Calculated properties

Fe<sub>5</sub>Ni<sub>3</sub> intermetallic (#65)
functional: PBEsol
net magnetic moment μ: 1.91 μB per atom
lab value: Fe0.625Ni0.375 (alloy): saturation moment per atom = 1.914 μB (2 K, mean moment, mainly fcc)

manganese ruthenium cobalt germanide (MnRuCo<sub>2</sub>Ge<sub>2</sub>) (#164)
functional: LDA
net magnetic moment μ: 0.84 μB per atom

CoCuAl<sub>2</sub> intermetallic (#123), external pressure of 8 GPa
functional: PBEsol
net magnetic moment μ: 0.04 μB per atom

TiWCo<sub>2</sub> intermetallic (#123), using the TiWRu<sub>2</sub> cell parameters
functional: PBEsol
net magnetic moment μ: 0.25 μB per atom

Co2NiIn3 (P-3m1)
functional: TPSS
net magnetic moment μ: 0.31 μB per atom

bismuth cobalt aluminum oxide (Bi<sub>2</sub>CoAlO<sub>6</sub>) (#123)
functional: LAK
net magnetic moment μ: 0.00 μB per atom

strontium ruthenium niobium oxide (Sr<sub>2</sub>RuNbO<sub>6</sub>) (#123)
functional: LDA
net magnetic moment μ: 0.06 μB per atom

GdVO4 (I41/amd), +1% biaxial strain in the (001) plane
functional: PBE
net magnetic moment μ: 1.17 μB per atom